First-principles data

crystal, case, functional, remark, result
decomposition of surface-bound SiN to N* and Si* on Si-terminated NbSi2 (10-12), -, RPBE//rev-vdW-DF2, -, energy barrier for the surface reaction from the adsorbed initial state 1.03 eV
reaction Ti(CH3CH(CH3)O)4* → Ti(CH3CH(CH3)O)3(CH3C(CH3)O)* + H* on Al-terminated Al3Ti(110), -, rev-vdW-DF2, this method missed its lab check, "energy barrier for the surface reaction from the adsorbed initial state 1.69 eV; apparent activation barrier, referenced to the gas-phase reactant -1.52 eV"
Co(NO)(ads) → Co(ads) + NO(ads) on CoSi(100) with mixed Co/Si termination, -, optB88-vdW//rev-vdW-DF2, the same calculation in rev-vdW-DF2 missed its lab check; an earlier saddle may be higher, energy barrier for the surface reaction from the adsorbed initial state 0.72 eV
reaction HI* → H* + I* on Al/Ni-terminated NiAl(110) precovered with 4.3 I per nm², lateral cell area: 0.94 nm², r2SCAN+rVV10//rev-vdW-DF2, the same calculation in rev-vdW-DF2 missed its lab check on clean surfaces' barriers; the top lies below the separated reactants or products, energy barrier for the surface reaction from the adsorbed initial state -0.01 eV; transition-state energy relative to the separately adsorbed products 1.24 eV
reaction Mo((CH3)3CN)(N(CH3)2)2* → Mo(N(CH3)2)2* + (CH3)3CN* on Si-terminated hexagonal MoSi2(10-11), -, RPBE//rev-vdW-DF2, the saddle has no imaginary mode on a rigid slab, energy barrier for the surface reaction from the adsorbed initial state 0.44 eV
dissociation of adsorbed CH3C(CH2)C(C)CH2 into adsorbed CH2C(C)C(CH2)CH2 and H on Ru(10-15), -, RPBE//rev-vdW-DF2, -, energy barrier for the surface reaction from the adsorbed initial state 0.91 eV
dissociation of adsorbed MoOCl3 into adsorbed MoCl3 and O on Mo(321), -, optB88-vdW//rev-vdW-DF2, the same calculation in rev-vdW-DF2 missed its lab check; it probably has a faster way to split; a reactant or product has no intact minimum; further bonds break past the saddle, "energy barrier for the surface reaction from the adsorbed initial state 0.50 eV; apparent activation barrier, referenced to the gas-phase reactant -5.85 eV"
*RuCl2(CO) → *RuCl2 + *CO on the Al-terminated (100) facet of RuAl, -, optB88-vdW//rev-vdW-DF2, the same calculation in rev-vdW-DF2 missed its lab check; the saddle has no imaginary mode on a rigid slab, energy barrier for the surface reaction from the adsorbed initial state 2.04 eV
the reaction cyclo[C(CH2)CHCHCHCH]* → cyclo[C(CH)CHCHCHCH]* + H* on Ni-terminated δ-Ni2Si(100) (axes b < a < c), -, rev-vdW-DF2, this method missed its lab check, "energy barrier for the surface reaction from the adsorbed initial state 1.22 eV; apparent activation barrier, referenced to the gas-phase reactant -1.51 eV"
the reaction tmeda* → CH3N(CH2)CH2CH2N(CH3)CH3* + H* on Ni/Si-terminated NiSi(111), tmeda: tetramethylethylenediamine, optB88-vdW//rev-vdW-DF2, the same calculation in rev-vdW-DF2 missed its lab check, "energy barrier for the surface reaction from the adsorbed initial state 1.47 eV; apparent activation barrier, referenced to the gas-phase reactant -0.31 eV"
CNH2(ads) → NH2(ads) + C(ads) on θ-CuAl2(001) with Al termination, -, optB88-vdW//rev-vdW-DF2, the same calculation in rev-vdW-DF2 missed its lab check, energy barrier for the surface reaction from the adsorbed initial state 0.73 eV
Al(C5H5)(N(CH3)2)2* decomposition to Al(N(CH3)2)2* and C5H5* on the Al/Rh-terminated RhAl(110) slab, -, RPBE//rev-vdW-DF2, an earlier saddle may be higher; the top lies below the separated reactants or products, "energy barrier for the surface reaction from the adsorbed initial state -0.42 eV; apparent activation barrier, referenced to the gas-phase reactant -0.72 eV"
SiHF_ads → SiH_ads + F_ads on silicon-terminated Mo5Si3(110), -, RPBE//rev-vdW-DF2, -, energy barrier for the surface reaction from the adsorbed initial state 0.95 eV
the reaction CH2C* → CH2* + C* on Si-terminated PtSi(011) (axes b < a < c), -, RPBE//rev-vdW-DF2, the surface itself rearranges, energy barrier for the surface reaction from the adsorbed initial state 2.54 eV
elementary step SiHI2* + * → SiHI* + I* on C54-TiSi2(111) with Si termination, -, r2SCAN+rVV10//rev-vdW-DF2, the same calculation in rev-vdW-DF2 missed its lab check, energy barrier for the surface reaction from the adsorbed initial state 0.06 eV
the reaction Sc(C2H5)Br2* → Sc(C2H4)Br2* + H* on Al/Sc-terminated Al3Sc(111), -, optB88-vdW//rev-vdW-DF2, "the same calculation in rev-vdW-DF2 missed its lab check; the barrier may be too low, as DFT didn't follow the whole path", energy barrier for the surface reaction from the adsorbed initial state 0.81 eV
the reaction CH3NH2* → CH3NH* + H* on Sc/Si-terminated ScSi(010) (axes c < a < b), -, r2SCAN+rVV10//rev-vdW-DF2, the same calculation in rev-vdW-DF2 missed its lab check; the program warned about an electronic state, energy barrier for the surface reaction from the adsorbed initial state 1.05 eV
dissociation of adsorbed H2O2 into adsorbed OOH and H on Ir(111), -, RPBE//rev-vdW-DF2, further bonds break past the saddle, "energy barrier for the surface reaction from the adsorbed initial state 0.63 eV; apparent activation barrier, referenced to the gas-phase reactant 0.55 eV"
the reaction WO2F* → WOF* + O* on Si-terminated tetragonal WSi2(112), -, optB88-vdW//rev-vdW-DF2, "the same calculation in rev-vdW-DF2 missed its lab check; the saddle has no imaginary mode on a rigid slab; the surface itself rearranges; the barrier may be too low, as DFT didn't follow the whole path", energy barrier for the surface reaction from the adsorbed initial state 1.09 eV
the reaction Ta(HN(CH3)2)N* → TaN* + HN(CH3)2* on N-terminated ε-TaN(10-11), -, r2SCAN+rVV10//rev-vdW-DF2, the same calculation in rev-vdW-DF2 missed its lab check, energy barrier for the surface reaction from the adsorbed initial state 0.85 eV
"CH2NH* dissociation to CHNH* + H* on Si-terminated RhSi(011), a MnP-type structure indexed with b < a < c", -, r2SCAN+rVV10//rev-vdW-DF2, the same calculation in rev-vdW-DF2 missed its lab check, "energy barrier for the surface reaction from the adsorbed initial state 0.69 eV; apparent activation barrier, referenced to the gas-phase reactant -0.99 eV"
reaction Mo((CH3)3CNH)(NH)* → Mo((CH3)3CN)(NH)* + H* on Mo/N-terminated β-Mo2N(001), -, optB88-vdW//rev-vdW-DF2, "the same calculation in rev-vdW-DF2 missed its lab check; the barrier may be too low, as DFT didn't follow the whole path", energy barrier for the surface reaction from the adsorbed initial state 0.79 eV
dissociation step *CCCC → *CCC + *C on the (110) facet of IrAl terminated by both Al and Ir, -, optB88-vdW//rev-vdW-DF2, the same calculation in rev-vdW-DF2 missed its lab check, energy barrier for the surface reaction from the adsorbed initial state 2.35 eV
CH3CCC(CH3)O* ⟶ CH3C(O)CCCH2* + H* dissociation on the mixed Ru/Si-terminated (110) facet of RuSi (CsCl type), -, RPBE//rev-vdW-DF2, -, "energy barrier for the surface reaction from the adsorbed initial state 0.93 eV; apparent activation barrier, referenced to the gas-phase reactant -0.18 eV"